Formula & Case & Theory & Remark & Core-level In 3d binding-energy shift (relative to its element's mean in the defect-free film) [eV] \\
\hline
InGaZnO₄ in a low-density amorphous state at 4.75 g/cm³ & In atom (with a share of the trapped electrons; neighbours O at 2.11, 2.18, 2.19 and 2.39 Å; nearest metal In at 2.72 Å; 3.56 Å from the defect) at interstitial H (charge -1; as a hydroxyl; nearest metals Ga at 2.4 Å, Zn at 2.6 Å, In at 2.8 Å, Zn at 3.3 Å and Zn at 3.4 Å) & LAK ΔSCF on r2SCAN geometries & not checked against measurements; a learned potential made the glass; metals trap two of the electrons, and in HSE06 such forms are almost never as stable as charge +1; includes a lasting rearrangement of the glass; without the cell's charged background, about 0.2 eV higher per unit of positive charge & -0.47 \\